First-principles data

Crystal, Symmetry, Functional, Result
Y2MgZrN, P4/mmm, r2SCAN, Drude plasma energy ħΩ_p 3.28 eV; rms Fermi velocity ⟨v_F²⟩^(1/2) 3.75 ×10⁵ m/s; product of electrical resistivity ρ and carrier mean free path λ 18.7 ×10⁻¹⁶ Ω m²; lowest free-carrier plasma energy 3.21 eV; maximum Drude plasma frequency 3.42 eV; ρλ product along the best axis 18.0 ×10⁻¹⁶ Ω m²
LiPd7, Fm-3m, r2SCAN, Drude plasma energy ħΩ_p 5.57 eV; rms Fermi velocity ⟨v_F²⟩^(1/2) 3.91 ×10⁵ m/s; product of electrical resistivity ρ and carrier mean free path λ 7.44 ×10⁻¹⁶ Ω m²; transport spin polarization -11 %
YCu3Ni4O12, Im-3, r2SCAN+U, Drude plasma energy ħΩ_p 2.51 eV; rms Fermi velocity ⟨v_F²⟩^(1/2) 3.63 ×10⁵ m/s; product of electrical resistivity ρ and carrier mean free path λ 31.1 ×10⁻¹⁶ Ω m²; transport spin polarization 100 %
Ti2WP2, P4/mbm, r2SCAN, Drude plasma energy ħΩ_p 4.62 eV; rms Fermi velocity ⟨v_F²⟩^(1/2) 4.91 ×10⁵ m/s; product of electrical resistivity ρ and carrier mean free path λ 11.8 ×10⁻¹⁶ Ω m²; lowest free-carrier plasma energy 4.51 eV; maximum Drude plasma frequency 4.83 eV; ρλ product along the best axis 9.88 ×10⁻¹⁶ Ω m²
Zr2BiSb, P63/mmc, r2SCAN+rVV10, Drude plasma energy ħΩ_p 2.32 eV; rms Fermi velocity ⟨v_F²⟩^(1/2) 3.75 ×10⁵ m/s; product of electrical resistivity ρ and carrier mean free path λ 36.6 ×10⁻¹⁶ Ω m²; lowest free-carrier plasma energy 1.91 eV; maximum Drude plasma frequency 2.50 eV; ρλ product along the best axis 32.4 ×10⁻¹⁶ Ω m²
La3RhAg2, Cmmm, r2SCAN, Drude plasma energy ħΩ_p 3.43 eV; rms Fermi velocity ⟨v_F²⟩^(1/2) 3.66 ×10⁵ m/s; product of electrical resistivity ρ and carrier mean free path λ 16.4 ×10⁻¹⁶ Ω m²; lowest free-carrier plasma energy 3.14 eV; maximum Drude plasma frequency 3.92 eV; ρλ product along the best axis 12.6 ×10⁻¹⁶ Ω m²
Mg3Ir4Si, I4/mmm, r2SCAN, Drude plasma energy ħΩ_p 6.75 eV; rms Fermi velocity ⟨v_F²⟩^(1/2) 9.95 ×10⁵ m/s; product of electrical resistivity ρ and carrier mean free path λ 11.1 ×10⁻¹⁶ Ω m²; lowest free-carrier plasma energy 6.49 eV; maximum Drude plasma frequency 6.87 eV; ρλ product along the best axis 10.5 ×10⁻¹⁶ Ω m²
Sc3PtO, Cmcm, r2SCAN, Drude plasma energy ħΩ_p 2.40 eV; rms Fermi velocity ⟨v_F²⟩^(1/2) 2.28 ×10⁵ m/s; product of electrical resistivity ρ and carrier mean free path λ 21.2 ×10⁻¹⁶ Ω m²; lowest free-carrier plasma energy 1.69 eV; maximum Drude plasma frequency 3.09 eV; ρλ product along the best axis 13.2 ×10⁻¹⁶ Ω m²